First-principles data

compound  case  method  shortest bond length Al-I [Å]  longest bond length Al-I [Å]  shortest bond length Al-O (to the surface) [Å]  longest bond length Al-O (to the surface) [Å]  height above the adsorbate-free surface's top heavy atom [Å]
hydroxylated α-Al2O3(0001) slab carrying 15.3 bridging OH groups per square nanometer of surface  Al atom (bonded to 3 I, and to 3 O of the surface) of intact adsorbed AlI3, coverage 0.73 × 10¹⁴ cm⁻²  r2SCAN+rVV10  2.67  2.79  1.97  1.99  1.4